Computed values

Q: What does GGA-PBEsol give for a (100) slab of GaSb (gallium antimonide) (space group No. 119) (thickness t = 16.3 Å) (remark: doubtful)?
A: The average DOS within approximately ±0.2 eV of the Fermi level is 0.443 states/eV per atom.

Q: What does GGA-PBEsol give for neutral interstitial Li (Li_i) in CaCH2O3Cl (space group No. 12) (simulation box of 32 atoms)?
A: The maximum host-atom displacement Δr_max is 1.512 angstrom.

Q: What does GGA-PBEsol give for a (100) slab of HfSi2Zr (space group No. 31) (thickness t = 3.8 Å)?
A: The average nearest-neighbor distance ⟨dNN⟩ is 2.555 angstrom, the distance between the top and bottom atomic planes of the slab is 2.119 angstrom and the minimum interatomic distance is 2.414 angstrom.

Q: What does DFT-LDA give for the (010) surface of ZrTiSi2 (space group Pmc21) (15.4 Å film)?
A: The average DOS within approximately ±0.2 eV of the Fermi level is 0.628 states/eV per atom.

Q: What does GGA-PBE give for a (100) slab of AgCuIn4 (space group No. 97) (thickness t = 10.3 Å)?
A: The work function Φ is 3.91 eV.

Q: What does GGA-PBEsol give for a (11-20) slab of CdPbSSe (space group No. 160) (thickness t = 8.1 Å)?
A: The ionization energy is 4.90 eV.

Task: estimate the GGA-PBEsol result for a neutral vacancy on the Mo sublattice (V_Mo) (next to 4 Mo and 4 W) in MoW (space group No. 12) (24-site supercell, μ_Mo at the Mo-rich limit).
Answer: formation enthalpy 3.36 eV

Task: estimate the SevenNet-0 (machine-learned potential) result for a neutral Al-on-Ga antisite defect (Al_Ga) in Al2As3Ga (space group No. 9) (pure-element reservoirs, 36-atom supercell).
Answer: formation enthalpy -0.26 eV

Task: estimate the r²SCAN result for a neutral Si vacancy (site 8 of 8) in Sn3Si4 (space group Cm) (42-atom cell).
Answer: average outward displacement of the defect's nearest neighbors -0.463 angstrom and maximum host-atom displacement Δr_max 2.077 angstrom

Q: What does PET-OMAD-S (machine-learned potential) give for a (110) slab of AuIn2 (space group No. 225) (thickness t = 4.6 Å)?
A: The specific surface energy is 0.67 J m⁻².

Task: estimate the Stillinger-Weber (force field) result for Cd2HgS2Se (space group No. 156).
Answer: mean atomic volume 25.8 Å^3/atom

Q: What does r²SCAN give for a (11-20) slab of Al2NP (space group No. 160) (thickness t = 8.6 Å)?
A: The electron affinity is 4.15 eV.

Task: estimate the PET-OMAD-S (machine-learned potential) result for In3PAs2 (space group Imm2).
Answer: G_VRH 27.09 GPa, Young's modulus E in the Hill approximation 70.03 GPa, VRH Poisson's ratio 0.292, Vickers hardness HV from an empirical formula 4.091 GPa, longitudinal sound speed in the polycrystalline material 4.162 km s⁻¹ and vt (polycrystal) 2.254 km s⁻¹

Q: What does DFT-LDA give for a sheet of AlGa3Te4?
A: The ionization energy is 5.13 eV.

Q: What does GGA-PBE give for Al2As3Ga4P3 (space group No. 8)?
A: The electron effective mass is 0.09 m_e.

Task: estimate the PBE+D3(BJ) result for a sheet of Sb2SeTe2 (space group R3m) (1 layer).
Answer: E_form -0.07 eV/atom